Formula  Symmetry  System  Theory  Remark  Calculated VBM–CBM gap [eV]  lab value
Ge2Sn4Se5Te  P3m1  -  DFT-HSE06  -  0.5  -
ZrSeTe  P3m1  biaxially strained by +1.2% in the (0001) plane  DFT-HSE06  -  0.0  -
Hf7AlC2N2  Pmm2  biaxially strained by -1.5% in the (001) plane  DFT-HSE06  -  0.0  -
Ca2Fe2Ge2C  C2/m  -  DFT-PBEsol  -  0.0  -
Zn3SnSe4  I-42m  -  PBE0-1/3  -  2.3  -
ZrSnTeS3  -  freestanding sheet  DFT-HSE06  -  0.0  -
magnesium gallate (MgGa2O4)  Pnma  sheared by +3.38% between the [100] and [010] axes  DFT-PBEsol  -  3.0  -
EuCa6  R-3  -  HSEsol  -  0.0  -
ZrPdSi  P63mc  -  HSEsol  -  0.0  -
NiPbH6  R-3m  biaxially strained by +1.2% in the (10-10) plane  DFT-r2SCAN  -  2.6  -
ordered In0.5Al0.5As  P3m1  at the lattice parameters of GaAlAs2  DFT-HSE06  -  1.5  -
In3Ga2AlP6  Pm  sheared by +4.5% between the [010] and [100] axes  DFT-r2SCAN  -  1.5  -
Au4Cu4Ge  I4/mmm  -  DFT-HSE06  -  0.0  -
BaCu2S2  I4/mmm  +1.8% shear strain between [001] and [100]  PBE0  -  1.5  unstrained BaCu2S2 (α, Pnma): band gap = 2.3 eV
YGaBr6  Fm-3m  -  DFT-HSE06  -  2.0  -
Ga3PAs2  I-4m2  -  DFT-r2SCAN  -  1.4  -
CsCl-type IrAl  -  biaxially strained by +1.5% in the (111) plane  DFT-r2SCAN  -  0.0  -
L12 CoPt3  -  -0.5% [001] uniaxial strain  WC  -  0.0  -
selenium trioxide (SeO3)  P-421c  -  HSE06+D3(BJ)  -  4.4  -
ordered Ca0.5Ba0.5InCl3  R3  -  r2SCAN0  -  5.5  -
C4H6N2Te2Ge  Pmmn  -  DFT (LDA)  -  2.7  -
Fe4ZnGa3  R-3m  -2.4% [1-100] uniaxial strain  HISS  -  0.0  -
LiHg2InSe2S2  P-4  -  HSE03  -  1.3  -
Hf6VCrMn8  I4/mmm  on the lattice of Ti6VCrMn8  PBEsol+DMFT  -  0.0  -
Hf2TaSe4Te2  C2/m  sheared by +0.75% between the [010] and [001] axes  DFT (LDA)  -  0.0  -
Hg2Zn2SeTe3  P3m1  on the lattice of Pb2Zn2SeTe3  DFT-HSE06  -  0.0  -
Ta5Mn4Co  P4/mmm  -  DFT-HSE06  -  0.0  -
InMoW2Se3  P21/m  -  HSEsol  -  0.0  -
copper indium telluride (CuInTe2)  Pmn21  biaxially strained by +1.5% in the (001) plane  r2SCAN+D4  -  0.0  unstrained CuInTe2 (chalcopyrite, I-42d): band gap = 0.96 eV (300 K)
Sn6SSe4Te  P3m1  -  DFT-HSE06  doubtful  0.3  -
Ga3NAs2  P3m1  on the lattice of Ga3NP2  DFT-HSE06  -  0.0  -
NiAl4  I4/m  -  PBEsol+DMFT  -  0.0  -